First-principles data

Compound  Symmetry  Functional  Computed Eg^dir − Eg (DD-RSH-CAM) [eV]
S2Br2 (disulfur dibromide)  Aea2  DD-RSH-CAM with spin-orbit coupling  0.22
TaSbO4  C2/c  DD-RSH-CAM with spin-orbit coupling  0.07
MgAl2Te4  I-42m  DD-RSH-CAM with spin-orbit coupling  0.00
c-boron arsenide  -  DD-RSH-CAM with spin-orbit coupling  2.20
ZnSe (zinc(II) selenide)  -  DD-RSH-CAM with spin-orbit coupling  0.00
3R-silver gallium oxide  -  DD-RSH-CAM with spin-orbit coupling  1.47
SrAlSiH  P3m1  DD-RSH-CAM with spin-orbit coupling  0.59
CsNaCdSe2  I-4m2  DD-RSH-CAM with spin-orbit coupling  0.00
InAlSe3  Cmc21  DD-RSH-CAM with spin-orbit coupling  0.11
NaCaP  P-62m  DD-RSH-CAM  0.00
RbYO2  P63/mmc  DD-RSH-CAM with spin-orbit coupling  0.06
NaH2S(SeH)  P21  DD-RSH-CAM with spin-orbit coupling  0.02
NaBeBN2  Ima2  DD-RSH-CAM  0.25
KAg3S2  P-3m1  DD-RSH-CAM with spin-orbit coupling  0.30
In2IBr  Pmma  DD-RSH-CAM with spin-orbit coupling  0.12
BIBO (BiBO)  -  DD-RSH-CAM with spin-orbit coupling  0.17
BiBr3 (bismuth tribromide)  R-3c  DD-RSH-CAM with spin-orbit coupling  0.00
Sn2TeI2  R-3m  DD-RSH-CAM with spin-orbit coupling  0.00
RbCl3  R-3m  DD-RSH-CAM with spin-orbit coupling  0.20
K2BeGeSe4  I-42m  DD-RSH-CAM with spin-orbit coupling  0.36
Cs2Hg3Se4  Ibam  DD-RSH-CAM with spin-orbit coupling  0.00